MS-PBEl predicts that the neutral tellurium vacancy in Sc4C2SbTe (space group No. 187) (32-atom cell) has a density of states within about 0.4 eV of the Fermi level of 0.384 states/eV per atom.
DFT (LDA) predicts that Ti4SiC2 (space group No. 63) has a density of states within about 0.4 eV of the Fermi level of 0.497 states/eV per atom.
DFT-PBEsol gives neutral zinc on the rhodium site in MgY3Ir2RhZn2 (space group No. 38) (36-atom cell) a density of states within about 0.4 eV of the Fermi level of 0.543 states/eV per atom.
MGGAC predicts that ScFe5Ga7 (space group No. 44) has a density of states within about 0.4 eV of the Fermi level of 0.418 states/eV per atom, a spin polarisation near the Fermi level of -21.77 % and a largest spin moment on one atom of 2.735 μB.
r2SCAN+rVV10 predicts that In4Ga3BSb8 (space group No. 156) has a density of states within about 0.4 eV of the Fermi level of 0.071 states/eV per atom.
DFT-PBEsol gives Y2Pt4ZnGa3 (space group No. 21) a density of states within about 0.4 eV of the Fermi level of 0.475 states/eV per atom.
rev-vdW-DF2 gives Bi substituting for Sb in HgSb2 (space group P-3m1) (5.56% Bi) a density of states within about 0.4 eV of the Fermi level of 0.340 states/eV per atom.
DFT (LDA) gives Bi substituting for Nb in A15 Nb3Al (space group Pm-3n) (1 in 24) a density of states within about 0.4 eV of the Fermi level of 1.034 states/eV per atom.
GFN1-xTB (tight binding) predicts that Pt4Ag2Se7S (space group C2) (close pair) has a density of states within about 0.4 eV of the Fermi level of 0.492 states/eV per atom and an interaction energy of the pair (negative for attraction) of -0.010 eV.
DFT-r2SCAN gives a sulfur dopant on an oxygen site (site 1 of 3) in gamma-trititanium pentoxide (1 in 20) a density of states within about 0.4 eV of the Fermi level of 0.665 states/eV per atom.
DFT-r2SCAN gives an indium dopant on an aluminum site in W2MoAl (space group No. 131) (1 in 8) a density of states within about 0.4 eV of the Fermi level of 0.393 states/eV per atom.
MS-PBEl gives Zr3Ni4Si4 (space group No. 71) a density of states within about 0.4 eV of the Fermi level of 0.393 states/eV per atom.
DFT-HSE06 gives the neutral indium vacancy (site 2 of 2) in Ti12PtIn3 (space group No. 123) (32-atom cell) a density of states within about 0.4 eV of the Fermi level of 0.960 states/eV per atom.
r2SCAN+rVV10 gives a nickel dopant on a niobium site in Cr3Si-type Nb3Si (1 in 24) a density of states within about 0.4 eV of the Fermi level of 0.844 states/eV per atom.
HISS predicts that a silver dopant on a bismuth site in Sc4ZrNi2Bi (space group No. 69) (1 in 4) has a density of states within about 0.4 eV of the Fermi level of 0.597 states/eV per atom.
BEEF-vdW gives a tellurium dopant on a selenium site (3-fold site) in Sb5Se8 (space group No. 216) (1 in 32) (remark: doubtful: the cells may differ in a second way, such as a distortion that only some of them made, so their differences needn't come from the stated change) a density of states within about 0.4 eV of the Fermi level of 0.238 states/eV per atom.